Computed values

BaCuSeF [P4/nmm, #129] by HSE06 hybrid DFT -> ΔH$_f$ -2.25 eV atom⁻¹